compound	space group	case	functional	remark	Zr-91 spin-dipolar hyperfine constant A_dip (A∥ = A_iso + 2A_dip) [MHz]
monoclinic ZrO2	P21/c	Ni on Zr's site, charge -2, spin 1, about C1 symmetry, nucleus: Zr with 7 O at 1.97 to 2.33 Å, 3.8 Å from the atom with the most spin	hybrid DFT (HSE06)	hardly checked against measurements for such a metal; the isotropic part lacks core polarization	-0.42